With DFT (PBEsol), we obtain for the point defect Au<sub>Al</sub> in wurtzite aluminium nitride (P6<sub>3</sub>mc) (defect charge +1, spin magnetic moment 3 μ<sub>B</sub>) (remark: from a small supercell, whose images affect the defect strongly) a d(Au–N) for the 3 closest N atoms of 2.10 angstrom, an Au–N stretching force constant for the 3 nearest N neighbors of 6.2 eV/Å², a separation between gold and its 4th closest neighboring nitrogen atom of 2.12 angstrom and a bond-stretching force constant k between Au and its 4th closest N atom of 5.4 eV/Å².